First-principles data

formula	symmetry	method	result
ScIrSn	#194	r2SCAN meta-GGA	density of states at the Fermi energy including spin-orbit interaction 0.40 per eV per atom
Mn₂PtTe₆	#162	r²SCAN+rVV10	density of states at the Fermi energy including spin-orbit interaction 0.36 per eV per atom
TaRh₂Pt₆	#136	r2SCAN meta-GGA	density of states at the Fermi energy including spin-orbit interaction 0.93 per eV per atom; SOC-corrected cohesive energy 5.86 eV atom⁻¹
TaFe4Al	F-43m	r2SCAN meta-GGA	density of states at the Fermi energy including spin-orbit interaction 0.52 per eV per atom; SOC-corrected cohesive energy 5.07 eV atom⁻¹